{"formula": "bare β-Ga2O3(010)", "case": "surface Ga atom (bonded to 3 O, and to C of the adsorbate; 0.3 Å above the adsorbate-free surface's top heavy atom) beside reacted AlMe2(OiPr) (split into C4H10AlO (on Ga and O) and CH3 (on Ga)), coverage 0.73 per nm²", "xc": "r²SCAN on r²SCAN+rVV10 geometries", "remark": "the surface is metastable, as it has a lower form; other products may be lower", "ground-state q_Bader(Ga) [e]": 1.67, "Ga Bader charge (core-hole state, incl. hole charge) [e]": 2.02}